Computed values

| Formula | Space group | System | Functional | Remark | Result |
|---|---|---|---|---|---|
| fluorinated hexagonal La2O3(0001) model with F, restructured, after 1.7 O per nm² were each replaced by 2 F | - | 1.20 nm² cell | r²SCAN+rVV10 | - | average net charge from Bader analysis per added F atom coordinated by 4 La and located over 0.6 Å lower than at least one of them -0.81 e; mean F–La bond distance for added F coordinated to 4 La and lying more than 0.6 Å below at least one of them 2.550 Å |
| cobalt | Fm-3m, no. 225 | in tension along [110], other stresses relaxed | DFT-r2SCAN | not checked against measurements; in PBEsol an instability sets in before the peak | critical engineering strain εc at peak tensile stress 6.9 % |
| alpha-quartz silicon dioxide | P3_221, no. 154 | aluminum atom occupying a silicon lattice site complexed with a sulfur atom occupying an oxygen lattice site (AlSi–SO), charge +2, spin 1/2, about C1 symmetry, nucleus: Si with 3 O at 1.58 to 1.59 Å and 1 S at 2.35 Å, 2.35 Å from the atom with the most spin | DFT-HSE06 | - | net unpaired spin inside the atomic Voronoi polyhedron 0.000 electrons; s-projected spin magnetization within the atom's PAW sphere -0.002 electrons; integrated p spin density inside the atomic PAW sphere -0.004 electrons |
| H-terminated Ge(100)-(2×1) (one H per dimer atom) | - | recoil ejection of H from the surface, kick 25° from the outward normal at a random open azimuth to the H atom, which has 1 H-Ge bond to the surface and is outermost, 1.28 nm² cell at 0 K, one trajectory after a recoil of 3.262 eV | r²SCAN molecular dynamics | - | max. H restoring force 2.49 eV/Å; height gained by the hydrogen atom at the force maximum 0.48 Å; zenith angle of the direction of travel as the ejected H clears the surface 35 °; lateral kinetic energy of the H atom as it clears the surface 0.06 eV; lattice kinetic energy as the departing H atom clears the slab 0.02 eV; maximum atomic displacement in the slab as the H atom clears the surface 0.03 Å |